Computed values

NH3 on Se's site in free-standing monolayer 2H-WSe2 was studied in r2SCAN+rVV10 (remark: the same atoms are lower as another defect; a lower bound, as the guest's own compounds aren't counted; not checked against measurements), where its zero-charge formation energy under tungsten-rich conditions, with nitrogen from N<sub>2</sub> gas and hydrogen from H<sub>2</sub> gas equals 0.91 eV and its zero-charge formation energy under selenium-rich conditions, with nitrogen from N<sub>2</sub> gas and hydrogen from H<sub>2</sub> gas equals 1.72 eV.